Computed values

According to transition-state theory on r²SCAN+rVV10 (no better than guessing on published processes), the initial uptake of AlCl3 after the inhibitor aniline (100 Pa; a layer with a one-molecule gap in each cell wherever it stays) on bare W(110) versus amorphous Si3N4 with surface densities of 4.3 nm⁻² NH2 and 4.3 nm⁻² NH (gas-phase precursor at a pressure of 10 Pa) (remark: this method missed its lab check on sticking probabilities; first steps on ideal surfaces, not a film's selectivity; one patch of a glass that a learned potential made; the slab has a lower form; this approach missed its lab check on selectivity; uptake on Si3N4 may be too high; uptake on W(110) may be too high) has a log10 of the relative uptake rate on W(110) versus Si3N4 at 150 °C of 0.0, a log10 of the relative uptake rate on W(110) versus Si3N4 at 250 °C of 0.0 and a log10 of the relative uptake rate on W(110) versus Si3N4 at 350 °C of 0.0.